Simulation summary

## TiFe$_{5}$Co$_{3}$ (Imm2)
GGA-PBEsol results
remark: doubtful
density of states within about 0.2 eV of the Fermi energy: 0.697 states/eV per atom
spin polarization around the Fermi energy: -49.75 %
largest single-site spin moment (m$_{max}$): 2.448 μ_B

## Sc$_{3}$HfN$_{4}$ (Cmmm)
TM results
density of states within about 0.2 eV of the Fermi energy: 0.141 states/eV per atom

## Zr3CuN (Cmcm)
HSE results
density of states within about 0.2 eV of the Fermi energy: 0.509 states/eV per atom

## KMnBr$_{6}$ (R$\bar{3}$)
r²SCAN results
remark: doubtful
density of states within about 0.2 eV of the Fermi energy: 1.029 states/eV per atom
spin polarization around the Fermi energy: 1.38 %

## Ti4W5 (P-3m1)
TM results
density of states within about 0.2 eV of the Fermi energy: 1.249 states/eV per atom

## rock salt HgSe (Fm$\bar{3}$m)
LDA+SOC results
density of states within about 0.2 eV of the Fermi energy: 0.526 states/eV per atom
average Fermi velocity: 6.822 10⁵ m/s

## CoPt$_{2}$Cu$_{3}$ (Pmmm), (001) plane strained biaxially by +0.5%
PBEsol+SOC results
density of states within about 0.2 eV of the Fermi energy: 0.739 states/eV per atom
largest single-site spin moment (m$_{max}$): 1.825 μ_B
largest single-atom μ$_{orb}$ (magnitude): 0.069 μ_B

## Zr$_{3}$NbAl$_{2}$C$_{2}$ (P3m1)
HSE results
density of states within about 0.2 eV of the Fermi energy: 0.252 states/eV per atom
modulus of rigidity (Hill average): 109.2 GPa
isotropic Young's modulus in the Voigt–Reuss–Hill (VRH) scheme: 262.9 GPa
C11: 299.4 GPa
C12: 67.89 GPa
C13: 85.59 GPa